1. bulk MgF2 [P42/mnm], etch reaction MgF2(s) + PEt3(g) → MgF2(PEt3)(g): rev-vdW-DF2//r2SCAN+rVV10 (remark: only r2SCAN+rVV10 has a lab check's verdict) ΔE_rxn per atom removed (overall reaction) 2.72 eV
2. SrF2 (111) surface, reaction Sr* + 2 F* + Ga(NMe2)3(g) → Sr vacancy + SrF(NMe2)(g) + GaF(NMe2)2(g) at a top Sr atom (originally bonded to 7 F), 1.29 nm^2 surface supercell: rev-vdW-DF2//r2SCAN+rVV10 (remark: r2SCAN+rVV10 missed its lab check on which materials etch) ΔE_rxn per atom removed (overall reaction) 7.17 eV
3. β-PbF2(111) slab, reaction Pb* + 2 F* + Ga(NMe2)3(g) → Pb vacancy + PbF(NMe2)(g) + GaF(NMe2)2(g) at a top Pb atom (originally bonded to 7 F), 1.35 nm^2 surface supercell: RPBE//r2SCAN+rVV10 (remark: r2SCAN+rVV10 missed its lab check on which materials etch; may include a rearrangement of the surface; the vacancy's form may be peculiar to r2SCAN+rVV10) ΔE_rxn per atom removed (overall reaction) 2.83 eV
4. YF3 (010) surface, reaction Y* + 3 F* + 2 SiI4(g) → Y vacancy + YFI2(g) + 2 SiFI3(g) at a top Y atom (originally bonded to 8 F), 1.66 nm^2 surface supercell: HSE06-D3(BJ)//r2SCAN+rVV10 (remark: r2SCAN+rVV10 missed its lab check on which materials etch) ΔE_rxn per atom removed (overall reaction) 5.15 eV
5. alpha-AlF3 (01-12) slab with one surplus AlF3 formula unit on the surface, reaction Al* + 3 F* + Hdmae(g) → AlF2(dmae)(g) + HF(g) (dmae = 2-dimethylaminoethoxide) at the added Al atom (originally bonded to 5 F), 1.92 nm^2 surface supercell: HSE06-D3(BJ)//r2SCAN+rVV10 (remark: r2SCAN+rVV10 missed its lab check on which materials etch) ΔE_rxn per atom removed (overall reaction) 2.31 eV
6. bulk NiF2 [P42/mnm], etch reaction NiF2(s) + HI(g) → NiFI(g) + HF(g): ωB97M-V//r2SCAN+rVV10 (remark: only r2SCAN+rVV10 has a lab check's verdict) ΔE_rxn per atom removed (overall reaction) 2.79 eV
7. bulk solid SnF4 [I4/mmm], etch reaction SnF4(s) + 4 NH3(g) → Sn(NH2)4(g) + 4 HF(g): rev-vdW-DF2//r2SCAN+rVV10 (remark: only r2SCAN+rVV10 has a lab check's verdict) ΔE_rxn per atom removed (overall reaction) 3.54 eV
8. bulk solid GaF3 [R-3c], etch reaction GaF3(s) + 2 Htfac(g) → GaF(tfac)2(g) + 2 HF(g) (tfac = trifluoroacetylacetonate): rev-vdW-DF2//r2SCAN+rVV10 (remark: only r2SCAN+rVV10 has a lab check's verdict) ΔE_rxn per atom removed (overall reaction) 1.44 eV
9. β-ZrF4(100) with one added ZrF4 unit, reaction Zr* + 4 F* + 3 SiBr4(g) → ZrFBr3(g) + 3 SiFBr3(g) at the added Zr atom (originally bonded to 6 F), 1.54 nm² cell: ωB97M-V//r2SCAN+rVV10 (remark: r2SCAN+rVV10 missed its lab check on which materials etch) ΔE_rxn per atom removed (overall reaction) 1.08 eV
10. fluorinated bixbyite Y2O3(111), F areal density 3.1 × 10¹⁴ cm⁻², reaction Y* + 3 F* + 3 SiI4(g) → Y vacancy + YI3(g) + 3 SiFI3(g) at a top Y atom (originally bonded to 3 O and 3 F), 1.94 nm^2 surface supercell: ωB97M-V//r2SCAN+rVV10 (remark: r2SCAN+rVV10 missed its lab check on which materials etch) ΔE_rxn per atom removed (overall reaction) 7.59 eV
11. fluorinated (110)-oriented rutile SnO2 with a surface fluorine concentration of 9.3 atoms nm⁻², reaction Sn* + 4 F* + pyridine(g) → Sn vacancy + SnF4(py)(g) (py = pyridine) at a top Sn atom (originally bonded to 5 O and 1 F), 1.29 nm^2 surface supercell: r2SCAN+rVV10 (remark: not checked against measurements; sensitive to the slab's thickness) ΔE_rxn per atom removed (overall reaction) 4.50 eV
12. fluorinated monoclinic HfO2(-111) surface at a F coverage of 18.3 nm⁻², reaction Hf* + 4 F* + 3 Hacnac(g) → Hf vacancy + HfF(acnac)3(g) + 3 HF(g) (acnac = 4-iminopent-2-en-2-olate) at a top Hf atom (originally bonded to 6 F; already out on the surface, 6.3 Å from its lattice site), rebuilt surface, 1.31 nm² simulation cell: RPBE//r2SCAN+rVV10 (remark: r2SCAN+rVV10 missed its lab check on which materials etch; the surface has many rebuilt forms, and lower ones may exist; the surface is metastable, as it has a lower form) ΔE_rxn per atom removed (overall reaction) 2.42 eV
13. HfF4 (-111) surface, reaction Hf* + 4 F* + Zn(C2H5)2(g) → Hf vacancy + HfF3(C2H5)(g) + ZnF(C2H5)(g) at a top Hf atom (originally bonded to 6 F), 1.78 nm^2 surface supercell: r2SCAN+rVV10 (remark: this method missed its lab check on which materials etch) ΔE_rxn per atom removed (overall reaction) 3.99 eV
14. bulk solid FeF3 [R-3c], etch reaction FeF3(s) + Hacac(g) → FeF2(acac)(g) + HF(g): rev-vdW-DF2//r2SCAN+rVV10 (remark: only r2SCAN+rVV10 has a lab check's verdict) ΔE_rxn per atom removed (overall reaction) 1.37 eV
15. CdF2 (111) surface, reaction Cd* + 2 F* + H(Me2amd)(g) → Cd vacancy + CdF(Me2amd)(g) + HF(g) (Me2amd = N,N'-dimethylacetamidinate) at a top Cd atom (originally bonded to 7 F), 1.50 nm^2 surface supercell: rev-vdW-DF2//r2SCAN+rVV10 (remark: r2SCAN+rVV10 missed its lab check on which materials etch) ΔE_rxn per atom removed (overall reaction) 3.68 eV
16. bulk solid MgO [Fm-3m], etch reaction MgO(s) + 2 HCl(g) + NMe3(g) → MgCl2(NMe3)(g) + H2O(g): HSE06-D3(BJ)//r2SCAN+rVV10 (remark: only r2SCAN+rVV10 has a lab check's verdict) ΔE_rxn per atom removed (overall reaction) 0.26 eV